First-principles data

compound & method & remark & energy relative to the Pca21 structure [meV/atom] \\
\hline
rutile HfO$_2$ & RPBE & doubtful: it includes the strain energy of another functional's geometry & -32.47 \\